Calculated properties

| Formula | Symmetry | Case | Method | Remark | Result |
|---|---|---|---|---|---|
| gaseous [CuI]2 | - | name: copper monoiodide dimer | binary-encounter-Bethe (BEB) theory on Hartree-Fock orbitals with an ωB97M-V threshold | not checked against measurements | electron-impact ionization rate coefficient (Maxwellian electrons, kT = 2 eV) 7.1e-16 m³/s |
| the reaction iPr-amd* → CH3CH(CH3)NC(CH3)NC(CH3)CH3* + H* on Al/Cu-terminated θ-CuAl2(101) | - | iPr-amd: N,N'-diisopropylacetamidinate | harmonic transition-state theory on RPBE//rev-vdW-DF2 | the barrier may be too low, as DFT didn't follow the whole path | log10 of the forward rate constant in s⁻¹ (200 °C) -1.6; log10 of the forward rate constant in s⁻¹ (300 °C) 0.9; log10 of the forward rate constant in s⁻¹ (400 °C) 2.7; log10 of the backward rate constant in s⁻¹ (300 °C, per site at unit coverages) 4.9 |
| amorphous In-Ga-Zn oxide (In:Ga:Zn = 1:3:2) | - | In atom (with a share of the trapped electrons; neighbours O at 2.17, 2.24, 2.31, 2.40 and 2.61 Å; nearest metal Zn at 2.62 Å; 2.95 Å from the defect) at interstitial H (charge -1; as a hydroxyl; nearest metals Zn at 2.4 Å, Ga at 2.4 Å, In at 2.7 Å, Zn at 2.8 Å and Zn at 2.8 Å) | LAK ΔSCF on r2SCAN geometries | not checked against measurements; a learned potential made the glass; metals trap two of the electrons, and in HSE06 such forms are almost never as stable as charge +1; without the cell's charged background, about 0.2 eV higher per unit of positive charge | core-level In 3d binding-energy shift (relative to its element's mean in the defect-free film) -0.57 eV |
| otherwise H-passivated (110) surface of Si | - | band of the bend of SiH bonded to Ge and two Si (2 modes per cell) at the reacting site after the step Br* + H* → HBr(g) (at two bonded surface atoms (Ge-Br and Ge-H)), 1.3 nm² cell | r2SCAN+rVV10 | the product may have lower forms | harmonic wavenumber (intensity-weighted mean) 614 cm-1; harmonic wavenumber with D in place of H 454 cm-1 |
| gas-phase dissociative ionization e⁻ + HfI(NMe2) → HfI + NMe2⁺ (rearranged) + 2 e⁻ | - | - | PBE0-D3(BJ)//ωB97X-D3(BJ) | not checked against measurements | thermochemical threshold energy at 0 K 10.03 eV |
| Cu(CF2C(O)CHC(CF3)O)(hfac) adsorbed on Al/Cu-terminated η2-CuAl(001) (axes b < c < a) | - | hfac: hexafluoroacetylacetonate | r2SCAN+rVV10//rev-vdW-DF2 | the same calculation in rev-vdW-DF2 missed its lab check; some starts fell apart, so it may be short-lived | formation energy (against Cu(s), H2O(g), CH4(g), HF(g) and H2(g)) 16.18 eV |
| V2AlC | P6_3/mmc | sodium dopant on a vanadium site (Na_{V}) | PBEsol on r2SCAN geometries | not checked against measurements | solution energy (against bulk Na and bulk V) 4.31 eV |
| bare amorphous Al2O3 | - | C atom (bonded to 3 H and Si; one of 3 alike) of intact adsorbed SiMe3(NMe2), coverage 0.90 per nm² | r2SCAN ΔSCF on r2SCAN+rVV10 geometries | its lab check passed, but had no case like this; one small patch, and a learned potential made the glass; at best metastable, as a reacted form is lower | core-level C 1s binding energy (from the vacuum level of the adsorbate-free surface, calibrated to one measured line) 290.27 eV |
| Pb2ZrTiO6 | R3m | cobalt dopant on a zirconium site (Co_{Zr}) | r2SCAN with HSE06 band edges | such peaks were too low in GaN; this method missed its lab check on levels | emission peak if radiative (electron capture at charge 0) 2.32 eV |
| interstitial oxygen in amorphous gallium zinc oxide (Ga:Zn = 1:1) | - | - | HSE06 hybrid DFT | a learned potential made the glass; not checked against measurements; a lower hop is often missed | standard deviation over sites of the lowest single-hop barrier (charge -2, the spare oxide ion moves on) 0.37 eV |
| the reaction Mo((CH3)3CN)2(N(CH3)2)2* → Mo((CH3)3CN)2(CH3NCH2)(N(CH3)2)* + H* on Mo(110) precovered with 14.3 Si per nm² | - | 1.75 nm² cell | optB88-vdW//rev-vdW-DF2 | the same calculation in rev-vdW-DF2 missed its lab check on clean surfaces' barriers; the surface itself rearranges; an adsorbed state may be short-lived | reverse activation barrier from the separately adsorbed products 2.20 eV |
| monoclinic HfO2(-111) hydroxylated to 2.3 bridged and 2.3 terminal OH groups/nm² | - | C atom (in C4H12NSi; bonded to 2 H, N and C; one of 2 alike) of the adsorbed product of the step O-H* + SiH2(NEt2)2 → O-SiH2(NEt2)* + HNEt2, coverage 0.76 per nm² | HSE06 ΔSCF on r2SCAN+rVV10 geometries | its lab check passed, but had no case like this; the product may have lower forms | core-level C 1s binding energy (from the vacuum level of the adsorbate-free surface, calibrated to one measured line) 290.47 eV |
| In-Ga-O in the amorphous phase (In:Ga at. ratio 3:1) | - | O atom (bonded to 1 In and 2 Ga at 1.82 to 2.14 Å), defect-free, quenched sample 8 | LAK on r2SCAN geometries | such values missed their lab check; a learned potential made the glass | quadrupole coupling C_Q of ¹⁷O 5.55 MHz |
| amorphous In-Ga-Zn oxide (In:Ga:Zn = 5:1:3) | - | In atom (with a share of the trapped electrons; neighbours O at 2.16, 2.18, 2.23 and 2.28 Å; nearest metal Ga at 2.86 Å; 2.08 Å from the defect) at an O vacancy holding one H (charge -1; as H on metal; the missing O was bonded to 2 In, 1 Ga and 1 Zn; nearest metals Ga at 1.8 Å, In at 2.1 Å, In at 2.2 Å, Zn at 2.2 Å and In at 3.5 Å) | LAK on r2SCAN geometries | such values missed their lab check, which had only other elements; a learned potential made the glass; it may ionize in a larger cell; metals trap two of the electrons, and in HSE06 such forms are almost never as stable as charge +1; the sign means little, as η is near 1 | quadrupole coupling C_Q of ¹¹⁵In -260 MHz; field-gradient asymmetry η 0.93 |
| monoclinic (P21/c) Hf0.5Zr0.5O2 with Sc on 6.25% of the cation sites and P on 6.25% of the cation sites | - | stress-free, one quasi-random Hf14Zr14Sc2P2O64 cell | r2SCAN meta-GGA | not checked against measurements | mean optical permittivity 4.53 |
| 4H-SiC | P6_3mc | beryllium-magnesium pair (Be_{Si}–Mg_{Si}), 4H polytype, charge -1, spin 1/2, on the hexagonal site of Si and the hexagonal site of Si, about C1 symmetry, nucleus: Mg with 4 C at 2.06 to 2.19 Å, part of the defect, 2.17 Å from the atom with the most spin | HSE06 hybrid DFT | may be spin-contaminated | quadrupole coupling eQVzz/h of ²⁵Mg -15.0 MHz; field-gradient asymmetry η 0.54; net spin on the atom (in its Voronoi cell) 0.079 electrons; net s spin on the atom (in its PAW sphere) -0.003 electrons; net p spin on the atom (in its PAW sphere) 0.025 electrons; net d spin on the atom (in its PAW sphere) 0.009 electrons |
| bare RuAl(110) | - | ordered monolayer of the phosphonic acid C12H24F3O3P (R-PO(OH)2 → RPO3H* + ½ H2, R = 12,12,12-trifluorododecyl), 3.99 molecules per nm², 1 per cell | rev-vdW-DF2 | this kind of calculation missed its lab check; r2SCAN+rVV10's magnetism here may be an artefact; such changes were mostly too negative | change in work function on coating -0.25 eV |
| α-quartz SiO2 | - | sulfur-copper pair (S_{O}–Cu_{i}), charge 0, spin 1/2, about C1 symmetry, nucleus: Cu with 2 O at 2.15 to 2.22 Å, 1 S at 2.22 Å and 1 Si at 2.26 Å, part of the defect and with the most spin | PBEsol on HSE06 geometries | transition-metal guests' couplings missed their lab check; this charge is never the stable one; the orbital term is left out, and may be large | axial ⁶³Cu hyperfine coupling b (A∥ = a + 2b) 62.4 MHz |
| amorphous indium gallium zinc oxide with an atomic ratio of In:Ga:Zn = 2:3:1 | - | Ga atom (bonded to 5 O; 3.45 Å from the defect) at an O vacancy holding one H (charge +1; as H on metal; the missing O was bonded to 2 In, 1 Ga and 1 Zn; nearest metals Ga at 2.1 Å, In at 2.2 Å, Zn at 2.3 Å, In at 2.9 Å and Ga at 3.5 Å) | r2SCAN meta-GGA | such values missed their lab check; a learned potential made the glass | quadrupole coupling C_Q of ⁷¹Ga -15.9 MHz; field-gradient asymmetry η 0.53 |
| AlSb | F-43m | interstitial Mn | r2SCAN+rVV10 | a lower state may be missing; the guest may have taken a host atom's site | unpaired electrons (charge -1) 4; local moment on the Mn atom (charge -1, in its PAW sphere) 3.79 μB |
| Ga-Zn-O in the amorphous phase (Ga:Zn at. ratio 1:5) | - | O atom (bonded to 1 Ga and 3 Zn; 3.36 Å from the defect) (the higher in coupling of 2 such) at an O vacancy (charge +2; the missing O was bonded to 2 Ga and 1 Zn; nearest metals Ga at 1.9 Å, Zn at 2.2 Å, Zn at 3.3 Å, Zn at 3.5 Å and Zn at 3.5 Å) | r2SCAN meta-GGA | such values missed their lab check; a learned potential made the glass; includes a lasting rearrangement of the glass | quadrupole coupling C_Q of ¹⁷O 2.47 MHz; field-gradient asymmetry η 0.71 |
| gaseous MoOBrCl3 | - | - | ωB97X-D3(BJ) | - | dipole moment 0.14 D |
| boron diffusion along the CSL heterointerface of Rh(111) and N-terminated TaN(0001) in the WC structure | - | matched at 16:13 surface cells, rotated by 13.9°, TaN strained by 1.5% and 1.5% | RPBE | the same calculation in r2SCAN missed its lab check; an idealized interface | energy of the substitutional B above the most stable state of B there 0.00 eV; energy of the interstitial B above the most stable state of B there 0.07 eV |
| reaction NH3* + F* → NH2* + HF* on Ru(0001) precovered with 11.8 F per nm² | - | 1.02 nm² cell | rev-vdW-DF2 | not checked against measurements; an adsorbed state may be short-lived | reaction energy (each species adsorbed separately) 0.55 eV |